Calculated properties

- MgCrGaO4 (Imma): r²SCAN (remark: not the ground state) calculated band gap 1.9 eV
- RuMnCaSi2 (I-4m2, No. 119), parallel spin alignment: PBEsol lattice parameter a 3.973 Å, c-axis lattice parameter 10.23 Å, mass density 5.187 g/cm³, average nearest-neighbour interatomic distance 2.512 Å
- Pb2Ge3C (Cm, No. 8), at the lattice parameters of Sn2Ge3C: vdW-DF3-opt2 DOS within ~0.2 eV of E_F 0.117 states/eV per atom
- ZrSSe (P63mc, No. 186), at the lattice parameters of SnSSe: TASK effective mass of electrons 0.76 m_0
- PbCo7 (I4/mmm, No. 139): r²SCAN (remark: doubtful) atomic volume 12 Å3/atom
- C4H21NO6 (P21/m, No. 11): r2SCAN+D3(BJ) effective mass of electrons 0.86 m_0
- Fe6O (P-31m, No. 162): PBEsol magnetization M 2.0 Bohr magnetons per atom
- CdCr2C (R3m, No. 160): r²SCAN magnetization M 0.9 Bohr magnetons per atom
- LaSc2Si4 (Immm): vdW-DF-C09 DOS within ~0.2 eV of E_F 0.444 states/eV per atom
- AlTa2HfC4 (P1, No. 1), 50% unlike-species pairs, P1 ordering: r²SCAN mass density 11.48 g/cm³, average nearest-neighbour interatomic distance 2.196 Å, lattice parameter a 5.459 Å, cell length b 6.315 Å, c-axis lattice parameter 6.318 Å
- BaAu (Pm-3m): r2SCAN+D3(BJ) (remark: doubtful: it includes the strain energy of another functional's geometry) energy difference ΔE with respect to the Pnma phase 16.62 meV/atom
- Cu5Pd4 (Immm, No. 71): HLE17 DOS within ~0.2 eV of E_F 0.253 states/eV per atom